Simulation summary

| Crystal | Space group | Case | Method | Remark | Result |
|---|---|---|---|---|---|
| freestanding (100)-oriented film of rocksalt MgO (Fm-3m, 8 cation layers thick) | - | double-sided adsorption, 2 NH3 per side per (2×2) cell of 35 Å² | one-shot HSE06 on r2SCAN+rVV10 orbitals and geometries | not checked against measurements | γ_surf (mean of both faces, relative to the crystal and free NH3 at 0 K) 0.69 J/m^2; energy relative to the bulk rock salt (Fm-3m) phase and free NH3 at 0 K 93.6 meV per cation; energy of adsorption on the initially bare film, per NH3 (negative when energetically favoured) -0.323 eV |
| (100)-oriented freestanding β-Ga2O3 (C2/m) film 3 cation layers thick | - | indexing cell: 12.2 × 3.0 × 5.8 Å, adsorbates: none | HSE06 on r2SCAN+rVV10 geometries | not checked against measurements | γ_surf (mean of both faces) 0.78 J/m^2; energy relative to the bulk β (C2/m) phase 285.9 meV per cation; absolute electrostatic potential energy difference between the vacuum regions on either side of the slab 2.20 eV |
| freestanding rutile-type GeO2 (P42/mnm) nanosheet with (101) faces and a thickness of 6 cation layers | - | bare slab subjected to a biaxial strain of +2% | r2SCAN+rVV10 | not checked against measurements | γ_surf (mean of both faces, relative to the equally strained crystal) 1.88 J/m^2; energy relative to the bulk rutile (P42/mnm) phase without strain 499.4 meV per cation; energy of the equally strained crystal that it was cut from relative to the bulk rutile (P42/mnm) phase without strain 29.3 meV per cation; absolute electrostatic potential energy difference between the vacuum regions on either side of the slab 0.00 eV |
| unsupported 8-cation-layer Hf0.5Zr0.5O2 (110) slab cleaved from the monoclinic P21/c phase | - | Hf/Zr alternating plane by plane, after adsorption of 3 H2O per side per 38 Å² cell | LDA on r2SCAN+rVV10 geometries | the same calculation in r2SCAN+rVV10 missed its lab check | γ_surf (mean of both faces, relative to the crystal and free H2O at 0 K) -0.65 J/m^2; energy of adsorption on the initially bare film, per H2O (negative when energetically favoured) -1.817 eV |
| a free-standing (110) film of 4 cation layers cut from rutile (P42/mnm) SnO2 | - | in-plane lattice relaxed, with areas as cut, bare | r2SCAN on r2SCAN+rVV10 geometries | not checked against measurements | γ_surf (mean of both faces) 1.28 J/m^2; E − E_bulk(rutile, P42/mnm) 428.7 meV per cation; absolute electrostatic potential energy difference between the vacuum regions on either side of the slab 0.00 eV |
| tetragonal niobium trialuminide (NbAl3) | I4/mmm | (101) surface plane, outer planes as cut: Al/Al/Nb/Al at depths of 0.0/0.9/1.8/2.6 Å, axes: 3.8 × 3.8 × 8.6 Å | rev-vdW-DF2 | not checked against measurements | γ_surf (at mid-range chemical potentials) 2.00 J/m^2; γ_surf (Al-poor limit) 2.11 J/m^2; γ_surf (Al-rich limit) 1.89 J/m^2 |
| isolated GaN(11-20) slab of 8 cation planes built from the P6_3mc wurtzite phase | - | nothing adsorbed on either face | r2SCAN on r2SCAN+rVV10 geometries | not checked against measurements | γ_surf (mean of both faces) 1.96 J/m^2; E − E_bulk(wurtzite, P63mc) 438.4 meV per cation; absolute electrostatic potential energy difference between the vacuum regions on either side of the slab 0.00 eV |
| a free-standing (011) film of 8 cation layers cut from polar orthorhombic (Pca21) HfO2 | - | polar axis c, at -1.5% biaxial strain, with 1 × (OH⁻ added on the positive face and H⁺ added on the negative face) per 36 Å² cell | one-shot HSE06 on r2SCAN+rVV10 orbitals and geometries | not checked against measurements | γ_surf (mean of both faces, relative to the equally strained crystal and free H2O at 0 K) 1.11 J/m^2; energy relative to the bulk monoclinic (P21/c) phase without strain and free H2O at 0 K 405.5 meV per cation; relative energy of the identically strained bulk counterpart (unstrained monoclinic P21/c bulk taken as zero) 93.2 meV per cation |